LDA predicts that rutile HfO2(001) [P4_2/mnm, no. 136] (d_slab = 6.4 Å) has a calculated smallest direct gap of 4.161 eV. When bulk HfO2 (phase not stated) is measured, the smallest direct gap is 5.9 eV.
HSE06@PBE gives a sheet of Ge2Bi3SbTe8 [Pm] (1 layer) a calculated smallest direct gap of 1.352 eV.